DFT-r2SCAN predicts that Zn-decorated Σ5 (210)[001] symmetric tilt GB in face-centred cubic Cu (replacing Cu, 7.0 solute atoms per nm²) has a minimum Zn-Cu distance of 2.64 Å, a Bader-analysis charge state of the zinc solute (negative = electrons gained) of 0.27 e and a change in grain boundary normal expansion with respect to the clean boundary of 0.15 Å.